First-principles data

Zr-doped GaN (P63mc, 6.25% of Ga sites substituted, 2.7×10²¹ cm⁻³), periodic charge-neutral doping, pristine r2SCAN lattice constants, SOC not included by LAK on r2SCAN geometries (remark: not checked against measurements; dopant states pin the Fermi level, so the carrier count is an estimate) => Zr character of the CBM 0.9 %, E_c(minority spin) − E_c(majority spin) 0.020 eV